{"compound": "additional Ar atom in a-Ta₃₆Si₁₄N₅₀", "system": "mean of the model structures", "method": "r2SCAN", "remark": "not checked against measurements; one hop may have a higher saddle; the chain of hops may not join up in DFT; leaves out a cell with no converged saddle; a learned potential made the glass", "zero-point correction to the activation energy of permeation (from Ar gas) [eV]": 0.04}
{"compound": "additional F atom in a-WN", "system": "mean of the model structures", "method": "r2SCAN", "remark": "not checked against measurements; a cell of the glass isn't fully settled; the settled glass's own saddles weren't calculated, which makes the barrier unsure; a learned potential made the glass", "ΔE_ZPE for the activation energy of permeation from F₂(g) [eV]": 0.03}